{"formula": "Rb2LaOsO6", "sg": "Fm-3m", "case": "(110) surface, 12.1 Å film", "xc": "DFT (PBEsol)", "work function φ [eV]": 3.72}
{"formula": "Ga2ZnPdSr", "sg": "I-4m2", "case": "(100)-oriented surface, 8.7 Å film", "xc": "r²SCAN+D3(BJ)", "remark": "doubtful", "average DOS within approximately ±0.2 eV of the Fermi level [states/eV per atom]": 0.539}
{"formula": "Sc4ZnS2", "sg": "P21/m", "case": "Cl substituting for S, 1 in 8", "xc": "DFT (PBEsol)", "substitution energy E_sub [eV]": 1.30}
{"formula": "ZnFeTi4", "sg": "P4/mmm", "xc": "DFT (PBEsol)", "average DOS within approximately ±0.4 eV of the Fermi level [states/eV per atom]": 0.833}